Compound, Symmetry, Method, ΔHf [eV atom⁻¹]
Ca3Ag4Au4, Immm, r2SCAN, -0.47
Ca5Cd3Br16, Cm, r2SCAN+rVV10, -1.81
LaRh3BAs, Cmcm, r2SCAN, -0.80
AgBi5Te8, F-43m, r2SCAN+rVV10, -0.16
EuMgCd, P-62m, r2SCAN, -0.27
Ti3VIr6, P21/m, r2SCAN, -0.76
Ba2CdBiP, P21/m, r2SCAN+rVV10, -1.00
NiPd4Au2, Cmmm, r2SCAN, -0.03